Calculated properties

Q: What does r²SCAN with semicore states give for a Zn atom (bonded to 4 O at 1.94 to 2.04 Å) in amorphous InGaZnO_x (In/Ga/Zn molar ratio 2/1/3) (defect-free, quenched sample 4) (remark: such values missed their lab check; a learned potential made the glass)?
A: The ⁶⁷Zn C_Q is -21.4 MHz.

Task: estimate the r2SCAN result for a Zn atom (bonded to 4 O; 2.63 Å from the defect) at interstitial H (charge -1; as a hydroxyl; nearest metals Zn at 2.2 Å, In at 2.5 Å, Zn at 2.5 Å, Zn at 2.6 Å and Zn at 2.7 Å) in amorphous indium zinc oxide with an atomic In:Zn ratio of 1:2 (remark: such values missed their lab check; a learned potential made the glass; it may ionize in a larger cell; metals trap two of the electrons, and in HSE06 such forms are almost never as stable as charge +1; includes a lasting rearrangement of the glass).
Answer: ⁶⁷Zn C_Q 22.2 MHz and asymmetry parameter η of the electric field gradient tensor 0.59

Q: What does HSE06 on r²SCAN geometries give for a Zn atom (bonded to 4 O; 3.66 Å from the defect) at interstitial H (charge -1; as H on metal; nearest metals Ga at 1.7 Å, Zn at 1.9 Å, Zn at 2.6 Å, Ga at 3.1 Å and Ga at 3.3 Å) in amorphous InGaZnO_x (In/Ga/Zn molar ratio 1/4/1) (remark: such values missed their lab check; a learned potential made the glass; usually not the lowest form at this charge)?
A: The ⁶⁷Zn C_Q is 21.7 MHz.

Q: What does HSE06 on r²SCAN geometries give for a Zn atom (bonded to 4 O; 3.80 Å from the defect) at an O vacancy holding one H (charge -1; as H on metal; the missing O was bonded to 4 Zn; nearest metals Zn at 1.7 Å, Zn at 2.0 Å, Zn at 2.3 Å, Zn at 2.7 Å and Zn at 3.3 Å) in amorphous gallium zinc oxide with an atomic Ga:Zn ratio of 1:2 (remark: such values missed their lab check; a learned potential made the glass; it may ionize in a larger cell; metals trap two of the electrons, and in HSE06 such forms are almost never as stable as charge +1; includes a lasting rearrangement of the glass)?
A: The ⁶⁷Zn C_Q is 32.1 MHz.